We ran r2SCAN+rVV10 on the reaction Si-OH + HBr → Si-Br + H2O of one molecule with one Si-OH bond in amorphous SiO2 with one OH group to six Si (modelled as Si36O75H6) (at one 1.61 Å bond picked as typical, with the attacked Si bonded to 4 O, and the leaving O to 1 H and 1 Si at an angle of 125° to the bond) (remark: this method missed its lab check on reaction energies; the glass is a bond-switching model) and found that its reaction free energy ΔG (T = 25 °C, p = 1 bar for each gas, byproduct desorbed into the gas) is 0.52 eV, its reaction free energy ΔG (T = 400 °C, p = 1 bar for each gas, byproduct desorbed into the gas) is 0.48 eV and its reaction free energy ΔG (T = 900 °C, p = 1 bar for each gas, byproduct desorbed into the gas) is 0.44 eV.
We ran r2SCAN+rVV10 on the reaction Hf-O + H2O → Hf-OH + H-O of one molecule with one Hf-O bond in La2Hf2O7 in the amorphous state (at a representative 2.27 Å Hf–O bond, attacked Hf coordinated by 6 O, leaving O by 2 Hf and 2 La at 90°, 97° and 171° to the bond) (remark: this method missed its lab check on reaction energies; a learned potential made the glass; other bonds change too; the search is unsure in glasses with a metal; the molecule falls apart with no barrier; the energy may include a settling of the glass) and found that its change in Gibbs free energy on reaction at 1 bar per gaseous species and 25 °C is 0.04 eV, its change in Gibbs free energy on reaction at 1 bar per gaseous species and 400 °C is 0.70 eV and its change in Gibbs free energy on reaction at 1 bar per gaseous species and 900 °C is 1.55 eV.
We ran r2SCAN+rVV10 on the reaction Al-O + HCl → Al-Cl + H-O of one molecule with one Al-O bond in HfAl2O5 in the amorphous state (attack on Al bonded to 4 O, cleaving one typical 1.68 Å bond to O that bridges 2 Al at 139°) (remark: this method missed its lab check on reaction energies; a learned potential made the glass; other bonds change too; the search is unsure in glasses with a metal; the molecule falls apart with no barrier; the attacked bond doesn't fully break) and found that its change in Gibbs free energy on reaction at 1 bar per gaseous species and 25 °C is 2.12 eV, its change in Gibbs free energy on reaction at 1 bar per gaseous species and 400 °C is 2.77 eV and its change in Gibbs free energy on reaction at 1 bar per gaseous species and 900 °C is 3.62 eV.
When the reaction Si-O + HF → Si-F + H-O of one molecule with one Si-O bond in amorphous CaMgSi2O6 (at one 1.65 Å bond picked as typical, with the attacked Si bonded to 4 O, and the leaving O to 2 Si at an angle of 121° to the bond) is calculated with r2SCAN+rVV10 (remark: this method missed its lab check on reaction energies; a learned potential made the glass; other bonds change too; the search is unsure in glasses with a metal), the change in Gibbs free energy on reaction at 1 bar per gaseous species and 25 °C is 0.75 eV, the change in Gibbs free energy on reaction at 1 bar per gaseous species and 400 °C is 1.33 eV and the change in Gibbs free energy on reaction at 1 bar per gaseous species and 900 °C is 2.07 eV.
When the reaction Zn-O + H2O → Zn-OH + H-O of one molecule with one Zn-O bond in ZnSnO3 in the amorphous state (at one 2 Å bond of the attacked ZnO4 unit, selected for low transition-state energy, the leaving O bound to 2 Zn and 1 Sn at 97° and 125° from the bond) is calculated with r2SCAN+rVV10 (remark: this method missed its lab check on reaction energies; a learned potential made the glass; other bonds change too; the search is unsure in glasses with a metal; includes a lasting rearrangement of the glass), the change in Gibbs free energy on reaction at 1 bar per gaseous species and 25 °C is 0.56 eV, the change in Gibbs free energy on reaction at 1 bar per gaseous species and 400 °C is 1.24 eV and the change in Gibbs free energy on reaction at 1 bar per gaseous species and 900 °C is 2.12 eV.
We ran r2SCAN+rVV10 on the reaction Se-Se + CH3OH → Se-OCH3 + H-Se of one molecule with one Se-Se bond in GeSe2 in the amorphous state (at one typical 2.34 Å bond, attacked Se bonded to 1 Se and 1 Ge, leaving Se bonded to 1 Se and 1 Ge at 98° to the bond) (remark: this method missed its lab check on reaction energies; a learned potential made the glass; counted from a lower form of the glass) and found that its change in Gibbs free energy on reaction at 1 bar per gaseous species and 25 °C is 1.46 eV, its change in Gibbs free energy on reaction at 1 bar per gaseous species and 400 °C is 2.10 eV and its change in Gibbs free energy on reaction at 1 bar per gaseous species and 900 °C is 2.88 eV.
We ran r2SCAN+rVV10 on the reaction Sr-O + NH3 → Sr-NH2 + H-O of one molecule with one Sr-O bond in amorphous SrTiO3 (at one 2.5 Å bond picked as typical, with the attacked Sr bonded to 8 O, and the leaving O to 1 Ti and 3 Sr at angles of 94°, 106° and 114° to the bond) (remark: this method missed its lab check on reaction energies; a learned potential made the glass; other bonds change too; the search is unsure in glasses with a metal) and found that its change in Gibbs free energy on reaction at 1 bar per gaseous species and 25 °C is 1.90 eV, its change in Gibbs free energy on reaction at 1 bar per gaseous species and 400 °C is 2.51 eV and its change in Gibbs free energy on reaction at 1 bar per gaseous species and 900 °C is 3.27 eV.
When the reaction Si-O + HF → Si-F + H-O of one molecule with one Si-O bond in amorphous La2Si2O7 (at one 1.64 Å bond picked for a low product, with the attacked Si bonded to 4 O, and the leaving O to 1 Si and 2 La at angles of 96° and 108° to the bond) is calculated with r2SCAN+rVV10 (remark: this method missed its lab check on reaction energies; a learned potential made the glass; other bonds change too; the search is unsure in glasses with a metal), the change in Gibbs free energy on reaction at 1 bar per gaseous species and 25 °C is -0.89 eV, the change in Gibbs free energy on reaction at 1 bar per gaseous species and 400 °C is -0.34 eV and the change in Gibbs free energy on reaction at 1 bar per gaseous species and 900 °C is 0.36 eV.
We ran r2SCAN+rVV10 on the reaction Ga-O + HCl → Ga-Cl + H-O of one molecule with one Ga-O bond in amorphous InGaZnO4 (at one 1.87 Å bond picked for a low transition state, with the attacked Ga bonded to 5 O, and the leaving O to 2 Ga and 1 Zn at angles of 115° and 123° to the bond) (remark: this method missed its lab check on reaction energies; a learned potential made the glass; other bonds change too; the search is unsure in glasses with a metal; the molecule falls apart with no barrier; the attacked bond doesn't fully break; includes a lasting rearrangement of the glass) and found that its change in Gibbs free energy on reaction at 1 bar per gaseous species and 25 °C is 0.04 eV, its change in Gibbs free energy on reaction at 1 bar per gaseous species and 400 °C is 0.64 eV and its change in Gibbs free energy on reaction at 1 bar per gaseous species and 900 °C is 1.43 eV.
When the reaction Al-N + NH3 → Al-NH2 + H-N of one molecule with one Al-N bond in Al3O3N in the amorphous state (at one 1.88 Å bond picked for a low transition state and for a low product, with the attacked Al bonded to 4 O and 1 N, and the leaving N to 4 Al at angles of 89°, 109° and 110° to the bond) is calculated with r2SCAN+rVV10 (remark: this method missed its lab check on reaction energies; a learned potential made the glass; other bonds change too; the search is unsure in glasses with a metal; the attacked bond doesn't fully break), the change in Gibbs free energy on reaction at 1 bar per gaseous species and 25 °C is -0.44 eV, the change in Gibbs free energy on reaction at 1 bar per gaseous species and 400 °C is 0.22 eV and the change in Gibbs free energy on reaction at 1 bar per gaseous species and 900 °C is 1.06 eV.
When the reaction Ge-Se + H2O → Ge-OH + H-Se of one molecule with one Ge-Se bond in GeSe in the amorphous state (single representative bond, d(Ge–Se) = 2.37 Å, ∠Ge–Se–Ge = 107°, attacked Ge bonded to 2 Se + 2 Ge, leaving Se to 2 Ge) is calculated with r2SCAN+rVV10 (remark: this method missed its lab check on reaction energies; a learned potential made the glass), the change in Gibbs free energy on reaction at 1 bar per gaseous species and 25 °C is 1.39 eV, the change in Gibbs free energy on reaction at 1 bar per gaseous species and 400 °C is 1.99 eV and the change in Gibbs free energy on reaction at 1 bar per gaseous species and 900 °C is 2.73 eV.
We ran r2SCAN+rVV10 on the reaction Si-CH3 + HBr → Si-Br + CH4 of one molecule with one Si-CH3 bond in hydrogenated amorphous silicon-carbon alloy (a-SiC:H) with 42 at.% H (model composition Si40C44H60) (single typical site, bond length 1.89 Å, first shell of target Si: 4 C, of leaving C: 3 H and 1 Si, angles to the bond at C: 111°, 111°, 112°) (remark: this method missed its lab check on reaction energies; the glass is a bond-switching model) and found that its reaction free energy ΔG (T = 25 °C, p = 1 bar for each gas, byproduct desorbed into the gas) is -1.18 eV, its reaction free energy ΔG (T = 400 °C, p = 1 bar for each gas, byproduct desorbed into the gas) is -1.13 eV and its reaction free energy ΔG (T = 900 °C, p = 1 bar for each gas, byproduct desorbed into the gas) is -1.04 eV.